Simulation summary

NiAuSn6Bi2 (space group C2), In substituting for Sn (site 1 of 3), 16.7% In; optB86b-vdW; DOS within ~0.4 eV of E_F: 0.454 states/eV per atom
Hf7ZrC8 (space group P4/mmm); PW91; DOS within ~0.4 eV of E_F: 0.135 states/eV per atom
ordered Au3Sn0.5Ge0.5 (space group Pmm2); PBE+D3; DOS within ~0.4 eV of E_F: 0.290 states/eV per atom
Sm3InN (space group Pm-3m); PBE; DOS within ~0.4 eV of E_F: 3.466 states/eV per atom; spin polarization near the Fermi level: 79.65 %; maximum spin magnetic moment on a single atom: 5.407 μB
Mg14AgSb (space group P-6m2); PBEsol; DOS within ~0.4 eV of E_F: 0.413 states/eV per atom
ordered Hf0.5Zr1.5CN (space group Cm); PBEsol; DOS within ~0.4 eV of E_F: 0.251 states/eV per atom
Zr6CN5 (space group P-3m1); PBEsol; DOS within ~0.4 eV of E_F: 0.291 states/eV per atom
Mo3ReTe8 (space group Pmm2), Sb substituting for Te (site 4 of 4), 3.12% Sb substitution; r2SCAN; DOS within ~0.4 eV of E_F: 0.259 states/eV per atom
TiTaMo2Si8 (space group C222), neutral Mo monovacancy, 24-atom supercell; r2SCAN; DOS within ~0.4 eV of E_F: 0.307 states/eV per atom
L12 TiZn3 (space group Pm-3m), neutral Zn monovacancy, 32-atom supercell; PBEsol (remark: doubtful: the average over energy may be far from the value at the Fermi level itself, and can even change the other way); DOS within ~0.4 eV of E_F: 0.746 states/eV per atom
Ta3TiC4 (space group Pm-3m), P substituting for C (next to 6 Ta), substituted fraction x = 1/16; PBEsol; DOS within ~0.4 eV of E_F: 0.308 states/eV per atom
Sn6Ge5Si (space group P1), neutral H at an interstitial site, 24-atom supercell; r2SCAN (remark: doubtful); DOS within ~0.4 eV of E_F: 0.139 states/eV per atom
Ni2CuIn (space group P-6m2); LDA; DOS within ~0.4 eV of E_F: 0.742 states/eV per atom
Cu3ZnO4 (space group Pmmm); PBEsol; DOS within ~0.4 eV of E_F: 0.693 states/eV per atom
Ti3WSi8 (space group C2); PW91+U; DOS within ~0.4 eV of E_F: 0.393 states/eV per atom
NbW3Se8 (space group P-6m2), neutral W-on-Se antisite (site 2 of 4), 36-atom supercell; rVV10; DOS within ~0.4 eV of E_F: 0.342 states/eV per atom
ordered MnS0.5Se0.5 (space group C2/m), Br substituting for Se, biaxial ε_∥ = +3.6% in (11-20) ({110} in cubic indices), 1/9 substitution; r2SCAN (remark: not the ground state); DOS within ~0.4 eV of E_F: 0.273 states/eV per atom; spin polarization near the Fermi level: -6.88 %; total magnetic moment per cell: 87.08 μB; maximum spin magnetic moment on a single atom: 4.296 μB
CoIrNi2Si8 (space group C2/m); LDA; DOS within ~0.4 eV of E_F: 0.209 states/eV per atom; mixing energy relative to CoNiSi4 and IrNiSi4 in the R-3m structure: 1.407 meV per atom
BaTi2As2O (space group P4/mmm), Hf substituting for Ti, 1 in 8; PBEsol; DOS within ~0.4 eV of E_F: 0.585 states/eV per atom
W4MoSi10 (space group Fmmm), Re substituting for W (site 1 of 2), 1 in 12; PBEsol; DOS within ~0.4 eV of E_F: 0.135 states/eV per atom
B2 MgTl; r²SCAN+D3(BJ); DOS within ~0.4 eV of E_F: 0.337 states/eV per atom
TiCoNiSi6 (space group P3m1), Cu substituting for Co, substituted fraction x = 1/4; r2SCAN (remark: doubtful: the average over energy may be far from the value at the Fermi level itself, and can even change the other way); DOS within ~0.4 eV of E_F: 0.252 states/eV per atom
ordered HfS0.5Se0.75Te0.75 (space group P3m1), neutral Te monovacancy (site 3 of 3), 36-atom supercell; PBE+D3(BJ); DOS within ~0.4 eV of E_F: 0.314 states/eV per atom
MoPt2Si3 (space group Pmc21); PBE; DOS within ~0.4 eV of E_F: 0.219 states/eV per atom
NbWTe2Se2, sheet; r2SCAN (remark: doubtful); DOS within ~0.4 eV of E_F: 0.500 states/eV per atom
PtNiSi2 (space group Pm), neutral Si vacancy (next to 2 Ni, 4 Pt and 4 Si), 24-atom cell; PBEsol; DOS within ~0.4 eV of E_F: 0.218 states/eV per atom
ScRuP (space group P-62m), neutral P vacancy (next to 3 Ru and 6 Sc), 27-atom cell; PBE; DOS within ~0.4 eV of E_F: 0.501 states/eV per atom
Hf3VN4 (space group R-3m); LDA; DOS within ~0.4 eV of E_F: 0.449 states/eV per atom
Ga3Al3N5As (space group Cm); PBE; DOS within ~0.4 eV of E_F: 0.047 states/eV per atom
ordered Ta0.8Nb0.2C (space group R-3m), Hf substituting for Ta (site 2 of 2), 25% Hf substitution; LDA; DOS within ~0.4 eV of E_F: 0.286 states/eV per atom
RuSi2 (space group Fm-3m); PBEsol; DOS within ~0.4 eV of E_F: 0.628 states/eV per atom; highest zone-center phonon frequency of the computed cell: 300.1 cm^-1
TiTaSi4 (space group F222), vanadium substituting for Ti, substituted fraction x = 1/6; r2SCAN; DOS within ~0.4 eV of E_F: 0.286 states/eV per atom